Simulation summary

As2GaIn2P (space group P3m1, #156), neutral gallium-on-arsenic antisite (next to 3 Ga and 1 In), 24-atom supercell, referenced to the pure elements; PBE (remark: doubtful); formation energy E_f 1.61 eV